PdTeSe in P3m1 was studied in HSE06, where its near-Fermi-level density of states (DOS, window half-width ≈ 0.2 eV) equals 0.328 states/eV per atom and its mean Fermi velocity ⟨vF⟩ equals 6.515 10⁵ m/s.